Simulation summary

| formula | space group | case | theory | computed band gap [eV] |
|---|---|---|---|---|
| TaNbMn | Imma | alternating spin-up and spin-down (001) planes | DFT (PBEsol) | 0.00 |